Within r2SCAN meta-GGA, the (101) surface of HfCu6Ga6 [Immm] is found to have a NH3 adsorption energy ΔE_ads in the molecular state from r2SCAN of -1.33 eV. Within r2SCAN meta-GGA, the (11-20) facet of SrYGa2As3 [No. 156] is found to have a NH3 adsorption energy ΔE_ads in the molecular state from r2SCAN of -1.11 eV. Within r2SCAN meta-GGA, the (110) facet of Al4SiAs2Te [No. 82] is found to have a NH3 adsorption energy ΔE_ads in the molecular state from r2SCAN of -1.61 eV. Within r2SCAN meta-GGA, the (01-18) facet of Th4Si3Bi [No. 166] is found to have a NH3 adsorption energy ΔE_ads in the molecular state from r2SCAN of -1.10 eV. The (001) facet of Sc5GaS4 [No. 87] was studied in r2SCAN meta-GGA, where its NH3 adsorption energy ΔE_ads in the molecular state from r2SCAN equals -0.95 eV. Within r2SCAN meta-GGA, the (131) surface of Ti5TaC6 [C2/m] is found to have a NH3 adsorption energy ΔE_ads in the molecular state from r2SCAN of -0.91 eV. Within r2SCAN meta-GGA, the (01-18) facet of ScTa3C4 [No. 166] is found to have a NH3 adsorption energy ΔE_ads in the molecular state from r2SCAN of -1.02 eV. The (131) facet of Sm2HfN3 [No. 12] was studied in r2SCAN meta-GGA, where its NH3 adsorption energy ΔE_ads in the molecular state from r2SCAN equals -0.74 eV. Within r2SCAN meta-GGA, the (001) surface of Mn2Si [Cmcm] is found to have a NH3 adsorption energy ΔE_ads in the molecular state from r2SCAN of -1.46 eV. Within r2SCAN meta-GGA, the (100) facet of Ca3VAs3 [No. 62] is found to have a NH3 adsorption energy ΔE_ads in the molecular state from r2SCAN of -0.83 eV. Within r2SCAN meta-GGA, the (01-18) surface of HfTi3C3N [R3m] is found to have a NH3 adsorption energy ΔE_ads in the molecular state from r2SCAN of -1.04 eV. The (010) surface of Al31VTe18S30 [P1] was studied in r2SCAN meta-GGA, where its NH3 adsorption energy ΔE_ads in the molecular state from r2SCAN equals -1.92 eV. The (100) facet of TiNb2O6 [No. 136] was studied in r2SCAN meta-GGA, where its NH3 adsorption energy ΔE_ads in the molecular state from r2SCAN equals -1.32 eV. The (01-14) facet of Hf5TiC6 [No. 164] was studied in r2SCAN meta-GGA, where its NH3 adsorption energy ΔE_ads in the molecular state from r2SCAN equals -0.95 eV. The (010) facet of TaCu6Ga4Al2 [No. 71] was studied in r2SCAN meta-GGA, where its NH3 adsorption energy ΔE_ads in the molecular state from r2SCAN equals -1.15 eV. The (0001) surface of Dy3Ni13B2 [P6/mmm] was studied in r2SCAN meta-GGA, where its NH3 adsorption energy ΔE_ads in the molecular state from r2SCAN equals -0.84 eV.